{"compound": "Sr2HgB2O6", "space_group": "R-3m", "system": "(0001) biaxial strain, ε∥ = -3%, ε⊥ = 0", "method": "HSE06@PBE", "theoretical minimum direct energy gap [eV]": 3.237}
{"compound": "Ba2PbHfO6", "space_group": "Fm-3m", "method": "HSE06", "theoretical minimum direct energy gap [eV]": 3.921}